Q: What does HSE06 under pressure (with r2SCAN's cells and pressures) give for CaMgCu$_2$As$_2$ [R-3m]?
A: The dE_g/d ln V of the lowest direct gap (HSE06) is -4.42 eV.

Q: What does r²SCAN give for SrY$_2$S$_4$ [C2/m]?
A: The enthalpy of formation is -2.44 eV/atom.

Q: What does r2SCAN+U give for AlWO4 [P-1]?
A: The magnetic moment is 0.00 μ_B/atom.

Task: estimate the r2SCAN+rVV10 result for CuWNO$_6$ [P-1].
Answer: volume 16.0 Å³/atom

Task: estimate the PBEsol+DMFT at 600 K, paramagnetic result for BaLa$_2$MoO$_6$ [P2$_1$] (double counting: following, bands: pbesol, kelvin: 600).
Answer: calculated energy gap of the paramagnetic state from dynamical mean-field theory 0.4 eV, largest long-lived local moment along one axis in paramagnetic DMFT 1.77 μ_B and maximum DMFT instantaneous local moment √⟨m_z²⟩ 2.13 μ_B

Q: What does r2SCAN+rVV10 give for HgZn2O3 [Cmc21]?
A: The density ρ is 7.89 g/cm³, the energy above the lowest-energy combination of other phases is 58 meV per atom, the cohesion energy is 3.31 eV/atom and the density of states at the Fermi energy is 0.00 per eV per atom.

Task: estimate the r2SCAN+rVV10 result for Cu$_2$ZrO$_4$ [I4$_1$/a].
Answer: largest atomic magnetic moment 0.61 μ_B, magnetization 0.00 T and lowest energy among non-FM spin configurations, referenced to FM -4 meV per magnetic atom

Q: What does PBEsol+DMFT at 600 K with U = 5.9 eV and a fixed double counting, paramagnetic give for Y2MgCo5Ni4 [R3m] (u: 5.9, double counting: fixed, bands: pbesol, kelvin: 600)?
A: The charge gap of the paramagnetic DMFT solution is 0.0 eV, the DFT+DMFT mass enhancement factor is 1.91, the coefficient of the T-linear electronic heat capacity per formula unit in DMFT is 96.7 mJ/(mol K²), the largest long-lived local moment along one axis in paramagnetic DMFT is 0.79 μ_B and the maximum DMFT instantaneous local moment √⟨m_z²⟩ is 1.57 μ_B.

Task: estimate the r²SCAN result for Mo$_7$B$_2$ [Pmmn].
Answer: enthalpy of formation -0.22 eV/atom

Q: What does HSE06 give for AlB3C3 [Pnma]?
A: The calculated smallest direct band-gap energy E$_g$,dir is 2.68 eV.

Task: estimate the r2SCAN+rVV10 result for Sc$_2$SnTe$_5$ [Cm].
Answer: density ρ 5.72 g/cm³, energy above the lowest-energy combination of other phases 42 meV per atom, cohesion energy 3.98 eV/atom and density of states at the Fermi energy 0.05 per eV per atom

Task: estimate the r²SCAN result for a (112)-oriented thorium sesquiselenide surface [P-4m2].
Answer: electron work function 3.32 eV

Task: estimate the r²SCAN result for Ba6In4NOF25 [Pm].
Answer: enthalpy of formation -3.30 eV/atom

Q: What does r²SCAN give for LiAg$_2$VO$_4$ [Pmn2$_1$]?
A: The r2SCAN-calculated ε$_{inf}$ is 4.61.

Task: estimate the r²SCAN result for Y$_7$B [R-3m].
Answer: largest atomic magnetic moment 0.52 μ_B, magnetization 0.05 T, magnitude of the spin polarization at the Fermi level 29 % and lowest energy among non-FM spin configurations, referenced to FM 31 meV per magnetic atom

Task: estimate the r2SCAN+D4 result for a (100)-oriented sulfur surface [Pa-3].
Answer: surface energy σ 0.13 J m-2

Q: What does r²SCAN give for Fe$_3$Sb [P6$_3$/mmc]?
A: The bulk modulus is 116 GPa.

Q: What does r²SCAN give for Li₃YMn₂Zr₂N₆(131) [Cm, #8]?
A: The surface energy σ is 0.98 J m-2.

Task: estimate the r²SCAN result for a (111)-oriented zinc silicate surface [Fddd].
Answer: surface energy σ 0.68 J m-2

Task: estimate the r2SCAN+U result for Cu$_2$FeF$_6$ [C2/c].
Answer: largest atomic magnetic moment 3.57 μ_B and magnetization 0.11 T

Task: estimate the r2SCAN+rVV10 result for silicon monosulfide [C2/c].
Answer: density ρ 2.31 g/cm³, energy above the lowest-energy combination of other phases 129 meV per atom and cohesion energy 4.38 eV/atom
In experiments on SiS (phase not stated), the density is 1.853 g/cm³ (288 K).

Q: What does r²SCAN give for K4GeO3(NH2)2 [P21/c]?
A: The bulk modulus is 27 GPa.

Q: What does HSE06 give for PbOs$_2$O$_6$ [P-31m]?
A: The largest atomic magnetic moment is 1.31 μ_B, the magnetization is 0.00 T and the lowest energy among non-FM spin configurations, referenced to FM is -193 meV per magnetic atom.

Task: estimate the r²SCAN result for In$_2$RuO$_6$ [R-3m].
Answer: volume 11.9 Å³/atom